Computed values

r2SCAN+D3(BJ)-ATM+SOC predicts that P substituting for As in CaTaAs2 (R-3m) (1 in 14) (remark: doubtful: it includes the strain energy of another functional's geometry) has a substitution energy of -0.4 eV. GAM gives N substituting for O in YbBi2O4I (P4/mmm) (1 in 16) (remark: doubtful: it includes the strain energy of another functional's geometry) a substitution energy of 4.9 eV. HSE06 predicts that a Zn-for-Al substitution (Zn<sub>Al</sub>) in YAlGe (yttrium aluminum germanide) (I4/mmm) (on 1 of 10 sublattice sites) has a substitution energy of -0.1 eV. r²SCAN gives a Zr-for-Pb substitution (Zr<sub>Pb</sub>) (6-fold site) in lead(II,IV) oxide (P4<sub>2</sub>/mbc) (on 1 of 12 sublattice sites) a substitution energy of -7.6 eV.